| Compound | Space group | Functional | Remark | E − E(Pmc21) [meV per atom] |
|---|---|---|---|---|
| ordered Cd0.5Zn0.5O | P3m1 | LAK | doubtful: it includes the strain energy of another functional's geometry | 44.80 |